First-principles data

DFT-r2SCAN gives Zn2GeSiN4 [P21] a rms displacement at 298 K (Si, a) of 0.052 Å, a rms displacement at 298 K (Si, b) of 0.052 Å, a rms displacement at 298 K (Si, c) of 0.053 Å, a rms displacement at 298 K (N, a) of 0.062 Å, a rms displacement at 298 K (N, b) of 0.061 Å and a rms displacement at 298 K (N, c) of 0.061 Å.